Computed values

the reaction Ir(cod)(Cp)* → Ir(cyclo[CCH2CH2CHCHCH2CH2CH])(Cp)* + H* on Ir(111) precovered with 5.6 CO per nm², 1.61 nm² cell, cod: 1,5-cyclooctadiene by harmonic transition-state theory on rev-vdW-DF2 (remark: this method missed its lab check on clean surfaces' barriers; may be too fast, as any rise to the separated fragments isn't counted) -> log10 of the forward rate constant in s⁻¹ (200 °C) 6.6, log10 of the forward rate constant in s⁻¹ (300 °C) 7.7, log10 of the forward rate constant in s⁻¹ (400 °C) 8.6
(CH3)3CNH2* → CH3C(CH2)(CH3)NH2* + H* on Ru(0001) precovered with 2.0 CH2CHCHCH2/nm², slab area 1.02 × 10⁻¹⁴ cm² per cell by harmonic transition-state theory on RPBE//rev-vdW-DF2 (remark: may be too fast, as any rise to the separated fragments isn't counted; the reactant is unbound in this method, so this means little) -> log10 of the forward rate constant in s⁻¹ (200 °C) 2.0, log10 of the forward rate constant in s⁻¹ (300 °C) 3.9, log10 of the forward rate constant in s⁻¹ (400 °C) 5.2
reaction Rh(CH2CHCHCH2)(Cp)* → Rh(CH2CHCHCH2)* + (Cp)* on Rh(211) precovered with 7.9 NH per nm², slab area 1.78 × 10⁻¹⁴ cm² per cell by harmonic transition-state theory on rev-vdW-DF2 (remark: this method missed its lab check on clean surfaces' barriers; may be too fast, as any rise to the separated fragments isn't counted) -> log10 of the forward rate constant in s⁻¹ (200 °C) 8.2, log10 of the forward rate constant in s⁻¹ (300 °C) 8.9, log10 of the forward rate constant in s⁻¹ (400 °C) 9.4, log10 of the reaction probability per collision from the gas (300 °C, if the layer doesn't block it) -0.7
Al(CH3)2Cl* → Al(CH3)Cl* + CH3* step on a mixed Al/Ni-terminated NiAl(110) slab carrying 3.2 co-adsorbed CH2CHCH2 per nm², slab area 0.94 × 10⁻¹⁴ cm² per cell by harmonic transition-state theory on optB88-vdW//rev-vdW-DF2 (remark: the same calculation in rev-vdW-DF2 missed its lab check on clean surfaces' barriers; the barrier may be too high, as the path starts above the reactants' lowest state; the saddle has no imaginary mode on a rigid slab; may be too fast, as any rise to the separated fragments isn't counted) -> log10 of the forward rate constant in s⁻¹ (200 °C) 4.7, log10 of the forward rate constant in s⁻¹ (300 °C) 6.0, log10 of the forward rate constant in s⁻¹ (400 °C) 6.9, log10 of the reaction probability per collision from the gas (300 °C, if the layer doesn't block it) -3.4
reaction MoO2(acac)2* → MoO2(CH3C(O)CC(CH3)O)(acac)* + H* on Mo(110) precovered with 4.6 H per nm², 1.75 nm² cell, acac: acetylacetonate by harmonic transition-state theory on rev-vdW-DF2 (remark: this method missed its lab check on clean surfaces' barriers; an adsorbed state may be short-lived; may be too fast, as any rise to the separated fragments isn't counted) -> log10 of the forward rate constant in s⁻¹ (200 °C) 7.0, log10 of the forward rate constant in s⁻¹ (300 °C) 8.1, log10 of the forward rate constant in s⁻¹ (400 °C) 8.8
the reaction CHCHCHCCCH* → CHCHCHCC* + CH* on Si-terminated hexagonal MoSi2(10-11) by harmonic transition-state theory on rev-vdW-DF2 (remark: this method missed its lab check on barriers) -> log10 of the forward rate constant in s⁻¹ (200 °C) -3.0, log10 of the forward rate constant in s⁻¹ (300 °C) -0.1, log10 of the forward rate constant in s⁻¹ (400 °C) 2.0